First-principles data

[rev-vdW-DF2] the reaction Ir(C2H4)2(acac)* → Ir(C2H4)(acac)* + C2H4* on Ir(111) precovered with 7.4 O per nm², 1.61 nm² cell, acac: acetylacetonate: Ir-C distance in the transition state (breaking bond) = 3.17 Å, magnitude of the transition state's imaginary frequency (rigid slab) = 55 cm-1, net Bader charge on the adsorbate in the transition state = 0.19 e, zero-point correction to the forward barrier = -0.10 eV